First-principles data

| Crystal | System | Method | Remark | Binding energy (positive if bound) relative to interstitial H 6.2 Å into the orthorhombic Hf0.5Zr0.5O2 (Fermi level at the VBM of orthorhombic Hf0.5Zr0.5O2) [eV] | Binding energy (positive if bound) relative to interstitial H 6.2 Å into the orthorhombic Hf0.5Zr0.5O2 (Fermi level at mid-gap of orthorhombic Hf0.5Zr0.5O2) [eV] |
|---|---|---|---|---|---|
| an O vacancy with added H near the interface of orthorhombic Hf0.5Zr0.5O2(100) on amorphous SiO2 | 1.8 Å into the orthorhombic Hf0.5Zr0.5O2 from interface 1 | r2SCAN meta-GGA | one site in one model; the defect moves or rebonds away from this site; the passivant doesn't stay bonded at the defect; a nearby site is lower; a lower state of another sort isn't counted; includes a wider rearrangement of the stack; its depth differs with its charge; not checked against measurements | -0.31 | -0.31 |